compound	case	method	B-O Wiberg bond order (bond to the leaving group)	intrinsic atomic orbital charge on the central B [e]	intrinsic atomic orbital charge on the leaving O [e]
the second transition state in the aqueous cleavage of the B-O bond of B(OH)2-OSi(OH)3 (a cluster model of borosilicate glass) by F⁻	no further explicit waters, etchant at 1 mol/L, associative path; at this point: B-O breaks	ωB97M-V/SMD//B3LYP-D4	0.13	1.02	-1.17